Task: estimate the PBEsol result for a neutral Sb vacancy in NiCuSb2 in P-3m1 (36-atom cell).
Answer: near-Fermi-level density of states (DOS, window half-width ≈ 0.4 eV) 0.415 states/eV per atom

Q: What does r2SCAN give for the (100) surface plane of orthorhombic In3PAsSb in Imm2 (8.9 Å thick film)?
A: The valence band maximum below the vacuum level is 4.9 eV.

Task: estimate the PBE+D3 result for the (11-20) surface of Al2PAs in R3m (9.9 Å film).
Answer: E_vac − E_CBM 4.6 eV

Task: estimate the PBEsol result for the neutral Mo vacancy in cubic MoV4Ta in F-43m (calculated in a cell of 24 atoms).
Answer: near-Fermi-level density of states (DOS, window half-width ≈ 0.4 eV) 1.087 states/eV per atom

Task: estimate the PBE result for monoclinic InAlMg5 in C2/m.
Answer: average distance d_avg from In to the 10 nearest atoms 3.079 Å and average distance d_avg from Al to the 10 nearest atoms 2.972 Å

Q: What does PBE give for monoclinic GaAlSc2O6 in Cm (remark: doubtful: it includes the strain energy of another functional's geometry)?
A: The enthalpy of formation is -2.9 eV/atom.

Task: estimate the PBE result for Cu at the Ni position in rhombohedral Ti2NiMnO6 in R3 (1/4 substitution).
Answer: total magnetic moment per cell 13 μ_B and largest atomic spin magnetic moment 4.201 μ_B

Q: What does LDA give for a two-dimensional crystal of Bi5SbTe9?
A: The E_vac − E_CBM is 4.8 eV.